Computed values

[WC] beta-cristobalite SiO2 [I-42d]: elastic stiffness constant C44 = 23.87 GPa, Poisson's ratio ν_H in the Hill approximation = 0.126, aggregate compressional wave velocity V_P = 5.177 km s⁻¹, speed of sound (shear waves, polycrystal) = 3.385 km s⁻¹, θ_D^el = 460.4 K [experiment: SiO2 (amorphous): Poisson's ratio = 0.17 (glass); SiO2 (amorphous, fused quartz): transverse speed of sound = 3764 m/s; SiO2 (hexagonal, P3121): Debye temperature = 602 K (from elastic constants, from elastic data); SiO2 (quartz, P3121): longitudinal speed of sound = 6.05 km/s]
[r2SCAN meta-GGA] K2NaBi [No. 194], (10-10) surface, 9.8 Å thick layer: mean nearest-neighbour distance = 3.210 Å, film thickness measured between the outermost atomic centers = 8.884 Å, shortest interatomic contact = 2.933 Å
[GGA-PBEsol] Hf2PdAu3 [P4mm], (110) surface, 7.4 Å film: work function φ = 4.5 eV
[r2SCAN+D3(BJ)] Ca4Al3Si [No. 25], neutral antisite aluminum on the silicon sublattice, 32 atoms per supercell, pure elements as reference: formation energy E_f = 1.0 eV
[HSE03] TiNi2 [No. 194], (10-10) surface, 12.2 Å thick layer: calculated energy band gap = 0.0 eV
[GGA-PBEsol] InGa2Te3, neutral tellurium vacancy (site 6 of 6) in a sheet, 36-atom simulation cell: E_vac − E_VBM = 5.1 eV
[GFN1-xTB (tight binding)] NbW3S2Se6 [No. 44], neutral sulfur vacancy, 24-atom simulation cell: electronic density of states near the Fermi level (within about 0.4 eV) = 0.220 states/eV per atom
[GGA-PBEsol] HfIrCuAl [F-43m], (110) surface, 8.8 Å film: work function φ = 4.2 eV